scalar-relativistic r2SCAN predicts that the S–Cr pair (neutral atoms, isolated) (spin treatment: unrestricted, state: lowest found) has a net number of unpaired electrons at 0.5 Å of 2, a net number of unpaired electrons at 0.6 Å of 2, a net number of unpaired electrons at 0.7 Å of 2, a net number of unpaired electrons at 0.8 Å of 4, a net number of unpaired electrons at 0.9 Å of 4 and a net number of unpaired electrons at 1 Å of 2.

HSE06 on r2SCAN+rVV10 geometries gives a free-standing (010) film of 4 cation layers cut from brookite (Pbca) TiO2 (indexed on a 9.2 × 5.4 × 5.1 Å cell, bare) (remark: not checked against measurements) a surface energy γ (mean of both faces) of 0.91 J m⁻² and a magnitude of the vacuum-level step across the film of 0.00 eV.